Simulation summary

monoclinic Ag2CdSiSe3Te in Cm, biaxial ε∥ = -1.5%, (100) plane / PET-OMAD-S (machine-learned potential) / volume per atom 25.8 Å^3/atom